α-germanium(II) telluride [R3m], W_Ge by r2SCAN+rVV10 (remark: this charge state isn't settled) → W–Te nearest-neighbour bond length for charge +1 2.79 Å, tungsten displacement from the lattice site in the +1 charge state 0.29 Å, W–Ge nearest-neighbour bond length for charge -2 2.64 Å, tungsten displacement from the lattice site in the -2 charge state 0.69 Å